formula; system; functional; remark; interplanar spacing across the interface between the lower CoSi₂ and the TaN [Å]; d_min(Si-N) between the bottom CoSi₂ and the TaN [Å]; d_min(Si-Ta) between the bottom CoSi₂ and the TaN [Å]; d_min(Co-N) between the bottom CoSi₂ and the TaN [Å]
Si-terminated fluorite CoSi2(111) / 7 atomic planes of N-terminated rock-salt TaN(111) / Si-terminated fluorite CoSi2(111) junction; stacking sequence from the bottom, 9:13:9 surface-cell match, coherency strain at most 0.4%, relative azimuthal rotation of close-packed rows between neighbours 14° then 14°, untwinned leads of identical orientation; r²SCAN; "an idealized interface; a layer is distorted or partly rebuilt"; 2.61; 2.01; 2.50; 3.35